DFT results

According to DFT-r2SCAN, cubic samarium palladium sulfide (SmPd3S4) (Pm-3n, no. 223) has a formation energy of -1.07 eV/atom.
According to DFT-r2SCAN, monoclinic rubidium silver hafnium fluoride (RbAg2HfF8) (C2/m, no. 12) has a formation energy of -2.69 eV/atom.
According to DFT-r2SCAN, UMnAl2 (Cmcm) has a formation energy of -0.28 eV/atom.
At the DFT-r2SCAN level, cubic lanthanum actinium hydride (La3AcH8) (Pm-3m, no. 221) shows a formation energy of -0.72 eV/atom.
According to DFT-r2SCAN, hexagonal BaPt4Al6 intermetallic (P-6m2, no. 187) has a formation energy of -0.97 eV/atom.
At the DFT-r2SCAN level, hexagonal scandium iron silicide (ScFe3Si2) (P6/mmm, no. 191) shows a formation energy of -0.47 eV/atom.
At the DFT-r2SCAN level, hexagonal tungsten molybdenum manganese phosphide (WMoMn2P4) (P-6m2, no. 187) shows a formation energy of -0.57 eV/atom.
At the r2SCAN+rVV10 level, Zn2MnTe3 (Cc) shows a formation energy of -0.53 eV/atom.
At the DFT-r2SCAN level, tetragonal Mn4FeRh5 intermetallic (P4/mmm, no. 123) shows a formation energy of -0.40 eV/atom.
According to r2SCAN+U, monoclinic Mg1 Mn3 O14 P4 (P21/c, no. 14) has a formation energy of -2.50 eV/atom.
According to DFT-r2SCAN, monoclinic Au1 Sc4 Se2 Te1 (P2/m, no. 10) has a formation energy of -1.40 eV/atom.
According to DFT-r2SCAN, trigonal calcium nickel zinc antimonide (Ca3Ni2Zn2Sb4) (P-3m1, no. 164) has a formation energy of -0.63 eV/atom.